Simulation summary

| Compound | Symmetry | Case | Functional | Heat of solution of selenium on the nitrogen sublattice [eV] | Heat of solution of selenium on the nitrogen sublattice at the solubility limit [eV] | Volume change per Se atom substituting for N [Å3] |
|---|---|---|---|---|---|---|
| Ti2SiN | P6_3/mmc, #194 | Se at infinite dilution | DFT-r2SCAN | 2.51 | 4.00 | 16.7 |
| rock-salt MnN | Fm-3m | dilute Se solute | DFT-r2SCAN | 2.56 | 3.87 | 17.5 |